## MnTh2N3 (Immm)
PBEsol+DMFT at 600 K, paramagnetic results
DMFT instantaneous local magnetic moment: 3.09 Bohr magnetons
long-lived local magnetic moment (DMFT): 2.73 Bohr magnetons
DMFT spectral gap in the paramagnetic state: 0.0 eV

## BiNi4O8 (R-3m)
r2SCAN+DMFT at 600 K, paramagnetic results
DMFT instantaneous local magnetic moment: 1.82 Bohr magnetons
long-lived local magnetic moment (DMFT): 1.75 Bohr magnetons
DMFT spectral gap in the paramagnetic state: 0.0 eV

## CrTa17N9 (Cm)
PBEsol+DMFT at 600 K, paramagnetic results
DMFT instantaneous local magnetic moment: 3.02 Bohr magnetons
long-lived local magnetic moment (DMFT): 2.54 Bohr magnetons
DMFT spectral gap in the paramagnetic state: 0.0 eV